Computed values

Formula; Case; Theory; Remark; Shortest F–Cu bond length to the surface [angstrom]; Longest F–Cu(surf) bond length [angstrom]; Height above the topmost non-hydrogen atom of the adsorbate-free surface [angstrom]
bare Cu(111) surface; F atom (bonded to 2 Cu of the surface) of intact adsorbed IF5, surface coverage 1.14 nm⁻²; r2SCAN+rVV10; partly dissociated, with a bond stretched by over 18%; 2.10; 2.11; 1.7